According to SCAN, tetragonal NaCu2VTe4 (P-42m, no. 111) has a mean electron effective mass of 1.90 electron masses.
At the BEEF-vdW level, orthorhombic Tl2Ni3Se4 (Fmmm, no. 69) (sheared by +1.2% between the [010] and [100] axes) shows an energy relative to the unstrained cell of 0.117 meV/atom and a shear stress of 0.137 GPa.
According to HSE06, Mg4ZnSSe4 (P1) (-3% uniaxial strain along [001]) has a calculated band gap of 3.4 eV.
At the PET-OMat-S (machine-learned potential) level, orthorhombic Pt4SiGe (Pmn21, no. 31) (remark: without LO-TO splitting) shows a highest zone-center phonon frequency of 391 cm⁻¹.